{"compound": "AlSiO3", "space_group": "P-31m", "system": "+1% uniaxial strain along [1-100]", "method": "HSE06+BSE", "optical gap (lowest bright exciton) [eV]": 5.740, "index of refraction n at a wavelength of 589 nm accounting for electron-hole attraction": 1.850}
{"compound": "BN", "space_group": "Fmm2", "system": "+1.5% shear strain between [100] and [010]", "method": "HSE06+BSE", "optical gap (lowest bright exciton) [eV]": 5.055, "index of refraction n at a wavelength of 589 nm accounting for electron-hole attraction": 2.203, "experimental value": "unstrained BN (zincblende, F-43m): refractive index 2.117 (nominally at 540-590 nm)"}